Computed values

| Compound | Space group | Case | Functional | Remark | Result |
|---|---|---|---|---|---|
| amorphous multicomponent oxide with In, Ga and Zn cations in a mole ratio of 1:3:2 | - | O atom (bonded to 2 Ga and 1 Zn at 1.86 to 1.98 Å), melt-quench model no. 2, without defects | r2SCAN with semicore states | such values missed their lab check; a learned potential made the glass | ¹⁷O quadrupolar coupling constant C_Q 5.80 MHz |
| a-HfO2 (6.7 OH/nm²) | - | reaction O-H* + Hf(MeCp)2Me(OMe) → O-Hf(MeCp)2(OMe)* + CH4 (Hf(MeCp)2Me(OMe) = methoxo(methyl)bis(methylcyclopentadienyl)hafnium) at a full inhibitor layer of (dimethylamino)trimethylsilane (bound by SiMe3(NMe2) + H* → SiC3H9* + C2H7N; 2.5 per nm²), in-plane cell area 1.19 nm² | rev-vdW-DF2//r2SCAN+rVV10 | not checked against measurements; a surface atom is drawn up, over an unknown barrier; one patch of a glass that a learned potential made | adsorbed-product state energy with respect to the isolated reactants -0.13 eV; E(separated products) − E(separated reactants) -0.41 eV |
| isolated He⁰–Bi⁰ atom pair | - | lowest electronic state located, positive if the negative end points away from Bi | scalar-relativistic r2SCAN | - | dipole moment at a separation of 0.8 Å -1.95 D; dipole moment at a separation of 0.9 Å -1.97 D; dipole moment at a separation of 1 Å -1.80 D; dipole moment at a separation of 1.1 Å -1.60 D; dipole moment at a separation of 1.2 Å -1.40 D; dipole moment at a separation of 1.3 Å -1.23 D |
| amorphous InGaZnO4 of low density (4.75 g/cm³) | - | O atom (bonded to 3 In and 1 Ga; 3.10 Å from the defect) at an O vacancy holding one H (charge +1; as H on metal; the missing O was bonded to 1 In, 1 Ga and 1 Zn; nearest metals In at 2.0 Å, Zn at 2.0 Å, Ga at 3.4 Å, In at 3.6 Å and Zn at 4.1 Å) | LAK on r2SCAN geometries | such values missed their lab check; a learned potential made the glass | ¹⁷O quadrupolar coupling constant C_Q -3.59 MHz |
| the reaction CH2C(O)CHC(CH)O* → CH2C(O)CHC(C)O* + H* on Ru(0001) | - | - | r2SCAN+rVV10//rev-vdW-DF2 | the same calculation in rev-vdW-DF2 missed its lab check | intrinsic activation energy of the surface step, from the adsorbed reactant 0.41 eV |
| gaseous InBr3(NCMe) | - | name: (acetonitrile)tribromoindium | B2GP-PLYP-D3(BJ)//ωB97X-D3(BJ) | not checked against measurements; an electronic state is unsure | EA_vert 0.12 eV |
| an As dangling bond (backed by one Al, one Ga and one In) with added Cl near the interface of Al2O3 on As-terminated In0.5Ga0.5As(001) | - | 0.8 Å into the In0.5Ga0.5As from interface 2, the lower As-terminated (001) face of In0.5Ga0.5As against Al2O3 | HISS | one site in one model; the defect moves or rebonds away from this site; the site was built around H, so may be tight; a lower structure may be missing; the passivant doesn't stay bonded at the defect; includes a wider rearrangement of the stack; not checked against measurements | Cl removal energy referenced to the free atom at EF = (Ec + Ev)/2 of In0.5Ga0.5As (positive if bound) 2.55 eV |
| gaseous Hf(NMe2)(OEt)⁺ | - | doublet, cation of: (dimethylamido)(ethoxo)hafnium | ωB97X-D3(BJ) | - | vibrational zero-point energy 4.183 eV |
| amorphous In-Ga-Zn oxide (In:Ga:Zn = 2:1:1) | - | O atom (neighbours Ga at 1.89 Å (which has 4 O), In at 2.07 Å (4 O), In at 2.30 Å (6 O); 2.07 Å from the defect) at an O vacancy (charge +2; the missing O was bonded to 4 In; nearest metals In at 2.1 Å, In at 2.2 Å, In at 2.6 Å, In at 2.9 Å and In at 3.5 Å) | r2SCAN ΔSCF | not checked against measurements; a learned potential made the glass; without the cell's charged background, about 0.2 eV higher per unit of positive charge | O 1s core-level shift (CLS) from the mean O binding energy in the pristine film 0.44 eV |
| ordered Hf0.5Zr0.5O2 | Pc, No. 7 | Al-vacancy pair (Al_Zr–v_O), polar orthorhombic phase, Hf and Zr in alternate (001) planes, charge +2, spin 1/2, on the O site with 2 Hf and 2 Zr at a mean 2.19 Å, about C1 symmetry, nucleus: Zr with 7 O at 2.04 to 2.51 Å, 2.51 Å from the atom with the most spin | r2SCAN on HSE06 geometries | - | e²qQ/h (⁹¹Zr) -38.2 MHz; Voronoi spin population of the atom -0.006 electrons |
| Zr(NMe2)4 adsorbed on Si(100)-(2×1), with one F on each dimer atom | - | coverage 0.85 per nm², reacted: split into ZrC4H12N2F2 (with F2 from the surface, unbound) and 2 × C2H6N (on Si), 2 Zr-N bonds opened | HSE06-D3//r2SCAN+rVV10 | not checked against measurements; other products may be lower | reactive adsorption energy from the gas (negative if exothermic) -2.60 eV |
| a-SiO2 (4.1 OH/nm²) | - | N atom (in C8H18MoN2; bonded to C and Mo; one of 2 alike) of the adsorbed product of the step O-H* + O-Mo(NtBu)2(NMe2)* → (O)2Mo(NtBu)2* + HNMe2 (earlier: Mo(NtBu)2(NMe2)2 binds at O-H and loses NMe2 as HNMe2), surface coverage 0.69 nm⁻² | r2SCAN ΔSCF on r2SCAN+rVV10 geometries | its lab check passed, but had no case like this; one small patch, and a learned potential made the glass; the surface is metastable, as it has a lower form; the product may have lower forms | N 1s BE (vs. E_vac of the adsorbate-free surface, one-point calibration to experiment) 403.18 eV |
| Mo | Im-3m, No. 229 | freestanding 0.16-nm-thick (100)-oriented thin film, 1 monolayer, 300 K, transport along [001] | PBEsol on rescaled r2SCAN geometries | not checked against measurements; the relaxation wasn't fully converged | ballistic conductance per unit width for a Fermi level shift of -0.2 eV 3.79 G₀/nm; ballistic conductance per unit width for a Fermi level shift of -0.1 eV 3.81 G₀/nm; ballistic conductance per unit width for a Fermi level shift of +0.1 eV 5.16 G₀/nm; ballistic conductance per unit width for a Fermi level shift of +0.2 eV 5.60 G₀/nm |
| the gas-phase ion-pair formation e⁻ + PdCl2(PMe3) → PdCl2⁻ + PMe3⁺ + e⁻ | - | - | PBE0-D3(BJ)//ωB97X-D3(BJ) | not checked against measurements | thermochemical threshold at 0 K 6.73 eV |
| amorphous multicomponent oxide with In, Ga and Zn cations in a mole ratio of 1:2:1 | - | O atom (bonded to 1 Ga and 2 Zn; 2.57 Å from the defect) at interstitial H (charge +1; as a hydroxyl; nearest metals Ga at 2.4 Å, Ga at 2.4 Å, Zn at 2.4 Å, Ga at 2.7 Å and Zn at 2.8 Å) | r2SCAN | such values missed their lab check; a learned potential made the glass | ¹⁷O quadrupolar coupling constant C_Q 5.64 MHz; quadrupolar asymmetry 0.26 |
| tetragonal MoSi2 | - | N substituting for Si | PBEsol | not checked against measurements | change in defect formation energy at -1.5% volumetric strain under hydrostatic deformation -58 meV; change in defect formation energy at +1.5% volumetric strain under hydrostatic deformation 52 meV; ΔEf at -2% biaxial strain in the (001) plane -512 meV; ΔEf at +2% biaxial strain in the (001) plane 434 meV; ΔEf at -1% strain under uniaxial stress along [100] -95 meV; ΔEf at +1% strain under uniaxial stress along [100] 83 meV |